DD-r²SCAN run on GaN (gallium(III) nitride), calcium incorporated on the gallium sublattice next to magnesium incorporated on the gallium sublattice, ground-state structure at each charge state q (remark: not checked against measurements) finished: relaxation volume ΔV_rel of the 0 charge state = 14.3 Å3, slope of the defect formation energy versus biaxial strain in the (001) plane (tensile positive) for charge state 0 = -351 meV/%, strain sensitivity of the defect formation energy under [100] uniaxial tensile stress, signed minimum over orientations (q = 0) = -120 meV/%, strain derivative of the defect formation energy for uniaxial stress along [100] (tensile strain positive), charge state 0, maximum over defect orientations = -116 meV/%
DFT-HSE06 run on alpha-aluminum oxide [No. 167], carbon incorporated on the oxygen sublattice next to silicon incorporated on the aluminum sublattice, ground-state structure at each charge state q (remark: not checked against measurements) finished: relaxation volume ΔV_rel of the 0 charge state = 2.7 Å3
HSEsol run on m-zirconium dioxide, tantalum incorporated on the zirconium sublattice next to yttrium incorporated on the zirconium sublattice, ground-state structure at each charge state q (remark: not checked against measurements) finished: Ω_rel for q = -1 with E_F at the valence-band maximum = 5.4 Å3, ΔV_rel (q = -1, E_F = E_C) = 4.3 Å3
DD-r²SCAN run on 4H-silicon carbide, carbon antisite on the silicon site next to titanium incorporated on the silicon sublattice, ground-state structure at each charge state q (remark: not checked against measurements) finished: relaxation volume ΔV_rel of the 0 charge state = -4.8 Å3, slope of the defect formation energy versus biaxial strain in the (001) plane (tensile positive) for charge state 0 = 77 meV/%, strain sensitivity of the defect formation energy under [100] uniaxial tensile stress, signed minimum over orientations (q = 0) = 1 meV/%, strain derivative of the defect formation energy for uniaxial stress along [100] (tensile strain positive), charge state 0, maximum over defect orientations = 48 meV/%
DFT-r2SCAN run on α-quartz silicon dioxide, hafnium incorporated on the silicon sublattice next to zirconium incorporated on the silicon sublattice, ground-state structure at each charge state q (remark: depends on the cell's size; not checked against measurements) finished: Ω_rel for q = +1 with E_F at the valence-band maximum = 19.2 Å3, ΔV_rel (q = +1, E_F = E_C) = 34.1 Å3
DFT-HSE06 run on β-gallium(III) oxide, iron incorporated on the gallium sublattice next to germanium incorporated on the gallium sublattice, ground-state structure at each charge state q (remark: not checked against measurements) finished: Ω_rel for q = +1 with E_F at the valence-band maximum = 0.9 Å3, ΔV_rel (q = +1, E_F = E_C) = 8.3 Å3
DFT-HSE06 run on HfZrO4 (HZO) [No. 7], aluminum incorporated on the hafnium sublattice next to titanium incorporated on the hafnium sublattice, chemically ordered alloy, most stable configuration at every charge state (remark: not checked against measurements) finished: Ω_rel for q = -2 with E_F at the valence-band maximum = -0.3 Å3, ΔV_rel (q = -2, E_F = E_C) = -3.8 Å3
DFT-HSE06 run on c-boron arsenide, beryllium incorporated on the boron sublattice, ground-state structure at each charge state q (remark: not checked against measurements) finished: Ω_rel for q = -1 with E_F at the valence-band maximum = 5.4 Å3, ΔV_rel (q = -1, E_F = E_C) = 6.4 Å3, sensitivity of the defect formation energy to biaxial tensile strain in the (001) plane, charge state -1, electron chemical potential at the VBM = -74 meV/%, slope of defect formation energy vs. tensile strain, uniaxial stress along [110], charge -1, Fermi level at the valence band edge = -37 meV/%